Calculated properties

[DFT (r2SCAN)] Th2SiS in R-3m: volume = 25.8 Å³/atom